Simulation summary

formula & case & method & remark & result \\
\hline
cyclo[C(CH2CH3)(O)CHCHCHCH]* on Ir(111) & - & optB88-vdW//rev-vdW-DF2 & the same calculation in rev-vdW-DF2 missed its lab check & formation energy w.r.t. CH4(g) + H2O(g) + H2(g) 5.55 eV \\
N on O's site in amorphous In-Ga-Zn oxide (In:Ga:Zn = 1:1:4) & at an O site originally bonded to Ga at 1.84 Å, Zn at 1.99 Å, In at 2.18 Å, Zn at 2.25 Å, Fermi level at the conduction band minimum, against ½N2 and ½O2 & HISS & a learned potential made the glass; not checked against measurements, and a related check on crystals missed; a single hole may be bound too weakly; one site in one model & charged-state formation energy (q = 0) 4.79 eV \\
NH2 on NH-precovered Ru(0001) (9.8 NH/nm²) & cell cross-section 1.02 nm^2 & RPBE//rev-vdW-DF2 & the same calculation in rev-vdW-DF2 missed its lab check on clean surfaces; the layer rearranges into a higher form than its reference, and a lower one may exist & ΔEf [NH3(g)/H2(g) reference] 0.78 eV; adsorption energy penalty vs. the clean surface (positive = weaker binding) 0.97 eV \\
Al(C2H5)I adsorbed on Al-terminated θ-CuAl2(001) & - & rev-vdW-DF2 & this method missed its lab check & formation energy (reference phases: Al(s), CH4(g), HI(g), H2(g)) -0.75 eV \\
oxygen vacancy (V_O) close to the interface between amorphous ZrO2 and amorphous Al2O3 & distance to interface 2 = 4.2 Å, in a-Al2O3, Al coordination number 3, EF − E_VBM(a-ZrO2) = 0, μ from the O2 molecule & HISS & one site in one model; includes a wider rearrangement of the stack; a lower structure may be missing; not checked against measurements & ΔHf (q = +2) -3.47 eV \\
adsorbed Al(CH3) on Al/Ni-terminated NiAl(110) & - & rev-vdW-DF2 & this method missed its lab check & formation energy (reference species: Al(s), CH4(g), H2(g)) -0.31 eV \\
SiI2OH adsorbed on CsCl-type RuSi(110) with Ru/Si termination & - & optB88-vdW//rev-vdW-DF2 & the same calculation in rev-vdW-DF2 missed its lab check & energy of formation from H2O(g), SiH4(g), HI(g) and H2(g) -4.38 eV \\
Ta(cyclo[CCHCHCHCH]) adsorbed on Al-terminated Al3Ta(110) & - & rev-vdW-DF2 & this method missed its lab check & formation energy (reference species: Ta(s), CH4(g), H2(g)) 5.76 eV \\
Zr(N(CH3)2)3 adsorbed on Si-terminated ZrSi2(021) (axes c < a < b) & - & rev-vdW-DF2 & this method missed its lab check & formation energy (reference phases: Zr(s), CH4(g), NH3(g), H2(g)) 2.11 eV \\
cyclo[CH2CH2CH2CH2CH2CH] adsorbed on Si-terminated C49-TiSi2(021) (axes a < c < b) & - & r2SCAN+rVV10//rev-vdW-DF2 & the same calculation in rev-vdW-DF2 missed its lab check & ΔEf [CH4(g)/H2(g) reference] 3.87 eV \\
PH2 adsorbed on Si-terminated Mo5Si3(110) & - & RPBE//rev-vdW-DF2 & the same calculation in rev-vdW-DF2 missed its lab check & ΔEf [PH3(g)/H2(g) reference] -1.33 eV \\
fluorine interstitial in a-InGaZnO4 & site of a twofold-coordinated fluoride anion at charge -1, F–Ga and F–In distances of 1.93 and 2.13 Å respectively, Fermi energy at the conduction band edge, with respect to ½F2 & HSE06 (relaxed in HSE06) & a learned potential made the glass; not checked against measurements; one site in one model & charged-state formation energy (q = -1) -3.49 eV \\